Compound & Symmetry & System & Method & Remark & Substitution energy E$_{sub}$ [eV] \\
\hline
Ti$_3$IrRh$_2$ & No. 123 & manganese-on-titanium substitution (next to 4 Ir, 4 Rh and 4 Ti), substitution level 1/12 & r²SCAN & - & 0.40 \\
2H-NbS$_2$ & - & antimony-on-niobium substitution, substitution level 1/8 & PBEsol & doubtful: it includes the strain energy of another functional's geometry & 4.61 \\